First-principles data

formula & symmetry & system & functional & remark & result \\
\hline
ordered NbAs$_{0.25}$P$_{0.75}$ & C2 & +1.5% biaxial strain parallel to (001) & r²SCAN+SOC & - & DOS within ~0.2 eV of E$_F$ 0.119 states/eV per atom \\
ScYSi$_2$ & Amm2 & - & r2SCAN meta-GGA & - & DOS within ~0.2 eV of E$_F$ 0.501 states/eV per atom; Fermi velocity averaged over the Fermi surface 4.460 10⁵ m/s \\
AlLi$_8$ & I4/mmm & - & r²SCAN+rVV10 & doubtful & DOS within ~0.2 eV of E$_F$ 0.375 states/eV per atom \\
Al$_2$Co$_2$Si & P$\bar{3}$m1 & - & WC & - & DOS within ~0.2 eV of E$_F$ 0.619 states/eV per atom \\
PbGe$_3$Si & Imm2 & - & HSE06 hybrid DFT & - & DOS within ~0.2 eV of E$_F$ 0.022 states/eV per atom \\
Cu$_7$Ag & P4/mmm & - & rVV10+SOC & - & DOS within ~0.2 eV of E$_F$ 0.297 states/eV per atom \\
TaAsP & P4/nmm & - & OFR2 & - & DOS within ~0.2 eV of E$_F$ 0.360 states/eV per atom \\
Ba2MgInZn2Ga4 & C222 & -1.5% biaxial strain in the (001) plane & PBEsol+D3(BJ) & doubtful & DOS within ~0.2 eV of E$_F$ 0.424 states/eV per atom \\
InScY & P4/nmm & - & AM05 & - & DOS within ~0.2 eV of E$_F$ 1.497 states/eV per atom \\
CrNi5 & Cmmm & - & MGGAC & - & DOS within ~0.2 eV of E$_F$ 0.849 states/eV per atom; spin polarisation of the electronic states near the Fermi level 3.95 %; largest local spin magnetic moment μ$_{spin}$ 2.482 μB \\
TiMoSi2C4 & P3m1 & at 8 GPa & DFT (PBEsol) & - & DOS within ~0.2 eV of E$_F$ 0.271 states/eV per atom \\
Mo$_5$Ta & P4/mmm & - & r2SCAN meta-GGA & - & DOS within ~0.2 eV of E$_F$ 0.522 states/eV per atom; polarization-averaged intraband plasma energy 7.250 eV; intraband plasma energy for polarisation parallel to the basal plane 7.375 eV; Drude plasma frequency for light polarized along c 6.994 eV; ⟨ρλ⟩ (orientational average) 8.007 10⁻¹⁶ Ω m²; bulk resistivity × MFP, basal plane 7.955 10⁻¹⁶ Ω m² \\